* Ba3CoNb2O9 (P-3m1), (0001) surface, ending in half a plane of Co over BaO3: r2SCAN+U energy separation of unfilled surface states below the conduction-band bottom 0.27 eV, mean of the two principal surface stresses (tension positive) -1.3 N/m
* rutile zinc difluoride (P42/mnm, no. 136), lithium at an interstitial site: DFT-HSE06 donor level (0/+1) above Ev 6.04 eV, donor level (0/+1) below Ec 0.11 eV